* RuNiY₂ (Amm2): r²SCAN mean Bader charge on yttrium atoms 1.53 e, mean Bader charge on nickel atoms -1.27 e, mean Bader charge on ruthenium atoms -1.79 e
* Fr2Sn3Te5 (C2/m): r2SCAN+rVV10 mean Bader charge on francium atoms 0.77 e, mean Bader charge on tin atoms 0.70 e, mean Bader charge on tellurium atoms -0.73 e
* GaPtNb (P6₃/mmc): r²SCAN mean Bader charge on niobium atoms 1.17 e, mean Bader charge on platinum atoms -1.44 e, mean Bader charge on gallium atoms 0.26 e
* La4IrCu (P21/m): r²SCAN mean Bader charge on lanthanum atoms 0.92 e, mean Bader charge on iridium atoms -2.18 e, mean Bader charge on copper atoms -1.51 e
* Fe₄WGe (Imma): r²SCAN mean Bader charge on tungsten atoms 0.22 e, mean Bader charge on iron atoms 0.05 e, mean Bader charge on germanium atoms -0.42 e
* La5NiTe2 (Pbam): r2SCAN+rVV10 mean Bader charge on lanthanum atoms 0.97 e, mean Bader charge on nickel atoms -1.79 e, mean Bader charge on tellurium atoms -1.52 e
* CuMg₄ (I4/m): r²SCAN mean Bader charge on magnesium atoms 0.87 e, mean Bader charge on copper atoms -3.47 e
* Mn₁₂U₂P₇ (P-6): r²SCAN mean Bader charge on uranium atoms 1.43 e, mean Bader charge on manganese atoms 0.57 e, mean Bader charge on phosphorus atoms -1.39 e
* AmCm₃(PO₄)₄ (Cm): r²SCAN mean Bader charge on americium atoms 2.25 e, average Bader charge of Cm 2.26 e, mean Bader charge on phosphorus atoms 3.88 e, mean Bader charge on oxygen atoms -1.53 e
* TaCoB3 (Cmcm): r²SCAN mean Bader charge on tantalum atoms 1.60 e, mean Bader charge on cobalt atoms 0.24 e, mean Bader charge on boron atoms -0.61 e
* BiAgSr₂O₆ (P2₁/c): r²SCAN mean Bader charge on silver atoms 1.17 e, mean Bader charge on strontium atoms 1.63 e, mean Bader charge on bismuth atoms 2.54 e, mean Bader charge on oxygen atoms -1.16 e
* Co₄YSi₂ (P4₂/mnm): r²SCAN mean Bader charge on yttrium atoms 1.65 e, mean Bader charge on cobalt atoms -0.21 e, mean Bader charge on silicon atoms -0.41 e
* Pd2Cu2Ag3 (Cmmm): r²SCAN mean Bader charge on palladium atoms -0.26 e, mean Bader charge on copper atoms 0.18 e, mean Bader charge on silver atoms 0.05 e
* BiZnPt₆ (P4/mmm): r²SCAN mean Bader charge on platinum atoms -0.31 e, mean Bader charge on zinc atoms 0.81 e, mean Bader charge on bismuth atoms 1.08 e
* ZrTiTe4 (C2/m): r2SCAN+rVV10 mean Bader charge on zirconium atoms 1.73 e, mean Bader charge on titanium atoms 1.50 e, mean Bader charge on tellurium atoms -0.81 e
* AlY₃N₂ (P6₃/mmc): r²SCAN mean Bader charge on yttrium atoms 1.76 e, mean Bader charge on aluminum atoms -1.26 e, mean Bader charge on nitrogen atoms -2.00 e